Task: estimate the HSE06 result for KAl(CO3)(OH)2 [Cmcm].
Answer: theoretical least direct gap 7.40 eV

Q: What does r²SCAN give for Ni₆SbTe₂ [I4mm, tetragonal]?
A: The density is 8.89 g/cm³, the cohesive energy is 4.02 eV/atom and the states at Fermi level is 0.63 per eV per atom.

Task: estimate the PBE result for Ni2B3S3 [R-3].
Answer: volume 12.8 Å³/atom

Task: estimate the r²SCAN result for the Pt-Cu-Al compound PtCuAl [P2/m, monoclinic].
Answer: net magnetic moment 0.00 μB/atom

Task: estimate the r²SCAN result for Ti4BeB [P4/nbm].
Answer: volume 13.5 Å³/atom

Task: estimate the PBEsol, harmonic result for PbBiTh₄N₄ (lead bismuth thorium nitride) [P4/mmm, tetragonal].
Answer: lowest optical phonon at Γ (negative if imaginary) by PBEsol 27 cm⁻¹, highest phonon at Γ without the LO shift by PBEsol 550 cm⁻¹, lowest phonon among the waves that double the cell (negative if imaginary) by PBEsol -26 cm⁻¹, most imaginary phonon (negative, or 0 if there is none) by PBEsol -26 cm⁻¹ and top of the phonon spectrum by PBEsol 658 cm⁻¹

Task: estimate the HSE06 result for Mg2CdWN4 [Pmn21].
Answer: theoretical band gap 3.57 eV

Task: estimate the PBE result for Cs₂SnAs₂ (cesium tin arsenide) [Ibam, orthorhombic].
Answer: density 4.25 g/cm³, energy above competing phases -40 meV/atom and cohesive energy 2.56 eV/atom